DFT results

compound & symmetry & system & method & a-axis lattice constant [Å] & unit cell dimension c [Å] & mass density [g/cm³] & mean NN distance [Å] & distance from sulfur to the closest atom in its first coordination shell [Å] & largest S–ligand distance in the first coordination shell [Å] \\
\hline
CdZn$_{4}$S$_{2}$Te$_{3}$ & R3m & (10$\bar{1}$0) biaxial strain, ε = -1.6% & HSE & 4.242 & 50.68 & 5.258 & 2.475 & 2.321 & 2.559 \\